monoclinic HfO2 (P21/c), interstitial F by DD-RSH-CAM => distance between F and its nearest neighbor Hf in the -1 charge state 2.11 Å
1T-hafnium disulphide (No. 164), sulfur-site fluorine (F_{S}) by HSE06 => distance between F and its nearest neighbor Hf in the +1 charge state 2.31 Å, off-center distance of the F dopant, charge state +1 0.65 Å, distance between F and its nearest neighbor Hf in the 0 charge state 2.29 Å, off-center distance of the F dopant, charge state 0 0.66 Å
ordered Hf0.5Zr0.5O2 (No. 2), oxygen-site fluorine (F_{O}), ordered alloy, Wyckoff position 2i with 1 Hf, 2 Zr and 1 O neighbors at an average distance of 2.20 Å by r²SCAN => distance between F and its nearest neighbor Hf in the 0 charge state 2.15 Å, off-center distance of the F dopant, charge state 0 0.05 Å
HfSiO4 (I41/amd), F on O's site by r²SCAN => distance between F and its nearest neighbor Hf in the -1 charge state 2.06 Å, off-center distance of the F dopant, charge state -1 0.12 Å